First-principles data

amorphous In-Zn-O with In:Zn = 1:2, In atom (bonded to 6 O at 2.10 to 2.46 Å), sample 5, generated by quenching, no defect introduced | LAK on r2SCAN geometries (remark: such values missed their lab check, which had only other elements; a learned potential made the glass) | C_Q(¹¹⁵In): 139 MHz
amorphous In-Zn-O with In:Zn = 5:1, In atom (bonded to 6 O; 3.15 Å from the defect) at interstitial H (charge -1; as H on metal; nearest metals In at 1.8 Å, Zn at 1.9 Å, In at 2.8 Å, Zn at 2.9 Å and In at 2.9 Å) | r2SCAN (remark: such values missed their lab check, which had only other elements; a learned potential made the glass; usually not the lowest form at this charge) | C_Q(¹¹⁵In): -350 MHz | η (EFG): 0.80
amorphous phase of In-Ga-Zn-O with 3:1:1 cation stoichiometry, In atom (bonded to 5 O and 1 H; to 6 O without the defect; 1.97 Å from the defect) at an O vacancy with one H 3.6 Å away (charge -1; as H on metal; the missing O was bonded to 3 In; the metals nearest to the vacant site are Ga at 1.7 Å, In at 1.7 Å, In at 2.3 Å, In at 3.1 Å and In at 3.1 Å) | HSE06 on r2SCAN geometries (remark: such values missed their lab check, which had only other elements; a learned potential made the glass; it may ionize in a larger cell; metals trap two of the electrons, and in HSE06 such forms are almost never as stable as charge +1) | C_Q(¹¹⁵In): -281 MHz
amorphous In-Zn-O with In:Zn = 1:3, In atom (bonded to 6 O at 2.09 to 2.47 Å), sample 7, generated by quenching, no defect introduced | LAK on r2SCAN geometries (remark: such values missed their lab check, which had only other elements; a learned potential made the glass; the sign means little, as η is near 1) | C_Q(¹¹⁵In): -203 MHz
amorphous In-Zn oxide (In:Zn = 2:1), In atom (bonded to 6 O; to 5 O without the defect; 2.50 Å from the defect) at interstitial H (charge -1; as a hydroxyl; nearest metals Zn at 2.3 Å, In at 2.5 Å, In at 2.7 Å, In at 2.8 Å and In at 2.9 Å) | r2SCAN (remark: such values missed their lab check, which had only other elements; a learned potential made the glass; it may ionize in a larger cell; metals trap two of the electrons, and in HSE06 such forms are almost never as stable as charge +1; the sign means little, as η is near 1) | C_Q(¹¹⁵In): 175 MHz | η (EFG): 0.97
amorphous In-Ga-O with In:Ga = 1:2, In atom (bonded to 6 O at 2.08 to 2.45 Å), sample 5, generated by quenching, no defect introduced | r2SCAN with semicore states (remark: such values missed their lab check, which had only other elements; a learned potential made the glass) | C_Q(¹¹⁵In): -293 MHz
amorphous phase of In-Ga-Zn-O with 3:2:1 cation stoichiometry, In atom (bonded to 6 O at 2.13 to 2.40 Å), sample 7, generated by quenching, no defect introduced | r2SCAN with semicore states (remark: such values missed their lab check, which had only other elements; a learned potential made the glass) | C_Q(¹¹⁵In): 135 MHz
amorphous phase of In-Ga-Zn-O with 10:1:1 cation stoichiometry, In atom (with a share of the trapped electrons; neighbours O at 2.06, 2.14, 2.15 and 2.45 Å; nearest metal In at 2.85 Å; 2.05 Å from the defect) at an O vacancy (charge 0; the missing O was bonded to 3 In and 1 Zn; nearest metals In at 2.1 Å, In at 2.1 Å, Zn at 2.6 Å, In at 2.9 Å and Zn at 3.7 Å) | HSE06 on r2SCAN geometries (remark: such values missed their lab check, which had only other elements; a learned potential made the glass; the sign means little, as η is near 1) | C_Q(¹¹⁵In): 176 MHz | η (EFG): 0.89
amorphous phase of In-Ga-Zn-O with 2:1:2 cation stoichiometry, In atom (bonded to 5 O; to 6 O without the defect; 2.66 Å from the defect) at an O vacancy (charge 0; the missing O was bonded to 2 In, 1 Ga and 1 Zn; nearest metals Zn at 1.5 Å, Ga at 1.6 Å, In at 2.7 Å, In at 2.7 Å and Zn at 3.2 Å) | HSE06 on r2SCAN geometries (remark: such values missed their lab check, which had only other elements; a learned potential made the glass) | C_Q(¹¹⁵In): -351 MHz
amorphous In-Ga-Zn oxide (In:Ga:Zn = 1:2:1), In atom (with a share of the trapped electrons; neighbours O at 2.14, 2.20, 2.25, 2.26 and 2.27 Å; nearest metal Ga at 2.81 Å; 2.0 Å from the defect) at an O vacancy with one H 3.9 Å away (charge -1; as H on metal; the missing O was bonded to 1 In, 2 Ga and 1 Zn; the metals nearest to the vacant site are Ga at 1.8 Å, In at 2.0 Å, In at 2.2 Å, Zn at 2.5 Å and In at 3.2 Å) | r2SCAN (remark: such values missed their lab check, which had only other elements; a learned potential made the glass; the structure isn't a minimum in HSE06; metals trap two of the electrons, and in HSE06 such forms are almost never as stable as charge +1; the sign means little, as η is near 1) | C_Q(¹¹⁵In): -108 MHz | η (EFG): 0.86
amorphous In-Ga-O with In:Ga = 2:1, In atom (bonded to 5 O and 1 H; to 6 O without the defect; 2.02 Å from the defect) at an O vacancy holding one H (charge +1; as H on metal; the missing O was bonded to 3 In and 1 Ga; nearest metals In at 2.2 Å, In at 2.2 Å, In at 2.2 Å, Ga at 2.3 Å and Ga at 4.0 Å) | LAK on r2SCAN geometries (remark: such values missed their lab check, which had only other elements; a learned potential made the glass) | C_Q(¹¹⁵In): 140 MHz
amorphous phase of In-Ga-Zn-O with 3:1:2 cation stoichiometry, In atom (bonded to 6 O; 2.93 Å from the defect) at interstitial H (charge +1; as a hydroxyl; nearest metals Ga at 2.3 Å, In at 2.7 Å, In at 2.7 Å, In at 2.9 Å and In at 2.9 Å) | LAK on r2SCAN geometries (remark: such values missed their lab check, which had only other elements; a learned potential made the glass; includes a lasting rearrangement of the glass) | C_Q(¹¹⁵In): -201 MHz
amorphous phase of In-Ga-Zn-O with 2:3:1 cation stoichiometry, In atom (bonded to 6 O; 3.92 Å from the defect) at interstitial H (charge +1; as a hydroxyl; nearest metals Ga at 2.5 Å, In at 2.6 Å, In at 2.8 Å, In at 2.8 Å and In at 3.1 Å) | r2SCAN (remark: such values missed their lab check, which had only other elements; a learned potential made the glass; the sign means little, as η is near 1) | C_Q(¹¹⁵In): -74 MHz | η (EFG): 0.94
amorphous phase of In-Ga-Zn-O with 2:1:3 cation stoichiometry, In atom (neighbours O at 2.06, 2.09, 2.21, 2.36 and 2.41 Å; H at 1.86 Å; nearest metal Zn at 3.11 Å; 1.86 Å from the defect) at interstitial H (charge -1; as H on metal; nearest metals In at 1.9 Å, In at 2.5 Å, In at 2.5 Å, Zn at 2.5 Å and Ga at 2.7 Å) | HSE06 on r2SCAN geometries (remark: such values missed their lab check, which had only other elements; a learned potential made the glass; usually not the lowest form at this charge) | C_Q(¹¹⁵In): 356 MHz | η (EFG): 0.51
amorphous In-Ga-O with In:Ga = 1:5, In atom (bonded to 5 O; 3.87 Å from the defect) at an O vacancy holding two H (charge +2; as one H on metal and a hydroxyl; the missing O was bonded to 3 Ga; nearest metals Ga at 1.9 Å, Ga at 2.2 Å, Ga at 2.3 Å, In at 3.5 Å and Ga at 3.7 Å) | HSE06 on r2SCAN geometries (remark: such values missed their lab check, which had only other elements; a learned potential made the glass) | C_Q(¹¹⁵In): -307 MHz
amorphous phase of In-Ga-Zn-O with 1:4:1 cation stoichiometry, In atom (bonded to 6 O at 2.11 to 2.28 Å), sample 8, generated by quenching, no defect introduced | r2SCAN with semicore states (remark: such values missed their lab check, which had only other elements; a learned potential made the glass; the sign means little, as η is near 1) | C_Q(¹¹⁵In): 165 MHz
amorphous In-Ga oxide (In:Ga = 1:1), In atom (bonded to 5 O at 2.07 to 2.25 Å) (the lower in coupling of 2 such), defect-free, quenched sample 8 | r2SCAN with semicore states (remark: such values missed their lab check, which had only other elements; a learned potential made the glass; the sign means little, as η is near 1) | C_Q(¹¹⁵In): -291 MHz
amorphous phase of In-Ga-Zn-O with 5:1:3 cation stoichiometry, In atom (bonded to 5 O; 3.90 Å from the defect) at an O vacancy holding two H (charge +2; as one H on metal and a hydroxyl; the missing O was bonded to 2 In and 2 Zn; nearest metals In at 1.9 Å, Zn at 2.1 Å, Zn at 2.2 Å, In at 2.6 Å and Zn at 3.7 Å) | r2SCAN (remark: such values missed their lab check, which had only other elements; a learned potential made the glass) | C_Q(¹¹⁵In): 287 MHz | η (EFG): 0.46
amorphous In-Ga-O with In:Ga = 3:1, In atom (bonded to 5 O at 2.10 to 2.19 Å), sample 6, generated by quenching, no defect introduced | r2SCAN with semicore states (remark: such values missed their lab check, which had only other elements; a learned potential made the glass) | C_Q(¹¹⁵In): 298 MHz
amorphous In2O3, In atom (bonded to 6 O; 2.53 Å from the defect) at interstitial H (charge -1; as H on metal; nearest metals In at 2.1 Å, In at 2.2 Å, In at 2.4 Å, In at 2.5 Å and In at 3.2 Å) | HSE06 on r2SCAN geometries (remark: such values missed their lab check, which had only other elements; a learned potential made the glass; usually not the lowest form at this charge; includes a lasting rearrangement of the glass) | C_Q(¹¹⁵In): -329 MHz
amorphous In-Ga-Zn oxide (In:Ga:Zn = 5:1:6), In atom (bonded to 5 O; 3.61 Å from the defect) at an O vacancy (charge 0; the missing O was bonded to 2 In and 1 Ga; nearest metals In at 1.6 Å, Ga at 1.7 Å, In at 2.4 Å, Zn at 3.3 Å and In at 3.6 Å) | HSE06 on r2SCAN geometries (remark: such values missed their lab check, which had only other elements; a learned potential made the glass; it may ionize in a larger cell) | C_Q(¹¹⁵In): 314 MHz
a-InGaZnO₄ obtained at a quenching rate of 270 K ps⁻¹, In atom (bonded to 5 O; to 6 O without the defect; 3.60 Å from the defect) at interstitial H (charge +1; as a hydroxyl; nearest metals Ga at 2.4 Å, Zn at 2.5 Å, Ga at 3.2 Å, Ga at 3.3 Å and In at 3.4 Å) | HSE06 on r2SCAN geometries (remark: such values missed their lab check, which had only other elements; a learned potential made the glass; the sign means little, as η is near 1) | C_Q(¹¹⁵In): -183 MHz
amorphous In-Ga-Zn oxide (In:Ga:Zn = 4:1:1), In atom (bonded to 6 O at 2.04 to 2.38 Å), defect-free, quenched sample 6 | LAK on r2SCAN geometries (remark: such values missed their lab check, which had only other elements; a learned potential made the glass) | C_Q(¹¹⁵In): -352 MHz
amorphous phase of In-Ga-Zn-O with 2:1:1 cation stoichiometry, In atom (bonded to 7 O; 3.93 Å from the defect) at an O vacancy holding one H (charge +1; as H on metal; the missing O was bonded to 3 In and 1 Zn; nearest metals In at 2.0 Å, Zn at 2.0 Å, In at 2.3 Å, In at 2.4 Å and Ga at 3.2 Å) | r2SCAN (remark: such values missed their lab check, which had only other elements; a learned potential made the glass) | C_Q(¹¹⁵In): 240 MHz | η (EFG): 0.89